Simulation summary

At the DFT-PBEsol level, TaReSi (10$\bar{1}$0) in #189 (17.8 Å thick film) shows a WF of 4.62 eV.
According to DFT-HSE06, WSi$_{2}$C$_{3}$ (100) in #44 (9.1 Å thick film) has a WF of 4.77 eV.
According to HSEsol, Zr$_{4}$N$_{3}$ (100) in #139 (6.8 Å thick film) has a WF of 2.53 eV.
According to r2SCAN+rVV10, NiZn$_{2}$Al$_{6}$ (10$\bar{1}$0) in #189 (11.9 Å thick film) has a WF of 4.54 eV.
At the DFT-r2SCAN level, FeB-type LaSi (001) (9.0 Å thick film) shows a WF of 3.23 eV.
According to DFT-r2SCAN, the (110) surface of Ni8P in I4/mmm (10.3 Å film) (remark: doubtful) has a WF of 4.87 eV.
According to rev-vdW-DF2, Sr$_{2}$Ag$_{2}$In (100) in #15 (10.3 Å thick film) has a WF of 2.63 eV.
According to DFT-r2SCAN, AuSn (100) in #62 (8.7 Å thick film) (remark: doubtful) has a WF of 4.39 eV.
According to DFT-r2SCAN, MgB (11$\bar{2}$0) in #166 (4.7 Å thick film) has a WF of 3.83 eV.
At the vdW-DF-cx level, Ag$_{2}$Cu$_{3}$ (10$\bar{1}$1) in #166 (4.7 Å thick film) shows a WF of 4.37 eV.
At the TM level, PtAu$_{3}$ (110) in #47 (9.3 Å thick film) shows a WF of 5.37 eV.
According to MS1, TiMo$_{3}$Ga$_{2}$C$_{2}$ (11$\bar{2}$0) in #156 (7.6 Å thick film) has a WF of 3.77 eV.
At the HSE12 level, Ni$_{4}$ZnAl$_{3}$ (110) in #123 (10.1 Å thick film) shows a WF of 4.82 eV.
According to TM, Rh$_{2}$NiAl$_{4}$ (10$\bar{1}$1) in #166 (14.1 Å thick film) has a WF of 4.20 eV.
At the SG4 level, NbRuNiAl (110) in #216 (6.4 Å thick film) shows a WF of 4.33 eV.
At the HSE06+D3(BJ) level, a nanosheet of Ta$_{2}$Te$_{2}$Se in #12 (1 monolayer) shows a WF of 4.99 eV.
At the WC level, a slab model of the (001) surface of Pt$_{4}$NiCu$_{4}$ (~7 Å thick, indexed on the ordered crystal's axes, outermost Cu replaced by Au) shows a WF of 5.32 eV.
As measured, Co (P63/mmc) has a work function of 5.2 eV (single crystal, (0001) face, angle-resolved photoemission). At the HISS level, Co (0001) in #191 (10.4 Å thick film) (remark: doubtful: the cells may be in different spin or electronic states, so their differences needn't come from the stated change) shows a WF of 4.26 eV.
At the OFR2 level, Ni$_{3}$P (001) in #63 (9.9 Å thick film) shows a WF of 4.10 eV.
According to DFT-r2SCAN, Ba$_{2}$Mg$_{6}$In (100) in #12 (10.6 Å thick film) has a WF of 2.73 eV.
At the DFT-PBEsol level, the (001) surface of Pd6AuZn2 in Fmmm (12.0 Å film) shows a WF of 5.05 eV.
At the DFT-HSE06 level, Sr$_{4}$Au$_{2}$N (001) in #139 (15.7 Å thick film) shows a WF of 2.58 eV.
At the DFT-PBEsol level, the (001) surface of InAl8 in I4/mmm (8.0 Å film) shows a WF of 4.27 eV.
At the DFT-HSE06 level, the (11-20) surface of Nb2WTiC4 in R3m (7.7 Å film) shows a WF of 3.91 eV.
At the DFT-r2SCAN level, Ba$_{3}$Al$_{2}$Ge$_{2}$ (100) in #71 (8.6 Å thick film) shows a WF of 2.69 eV.
According to DFT-PBEsol, Ti$_{2}$V$_{3}$C$_{4}$ (001) in #12 (6.3 Å thick film) has a WF of 3.13 eV.
According to vdW-DF-cx, CaPtAl$_{4}$ (110) in #63 (12.1 Å thick film) (remark: doubtful: the cells may differ in a second way, such as a distortion that only some of them made, so their differences needn't come from the stated change) has a WF of 3.71 eV.
According to mTASK, Mg$_{3}$Y$_{2}$Sc (110) in #123 (10.4 Å thick film) has a WF of 3.41 eV.
At the MS0 level, the (101) surface of MoSi2-type Au2Al in I4/mmm (9.3 Å film) shows a WF of 4.64 eV.
According to DFT-PBEsol, CoCu$_{3}$ (11$\bar{2}$0) in #187 (5.0 Å thick film) has a WF of 4.54 eV.
At the DFT-HSE06 level, Ru$_{2}$ZnAl$_{3}$ (110) in #123 (8.8 Å thick film) shows a WF of 4.62 eV.
At the optB88-vdW level, TaPd$_{6}$Cu$_{5}$ (010) in #65 (17.6 Å thick film) shows a WF of 4.85 eV.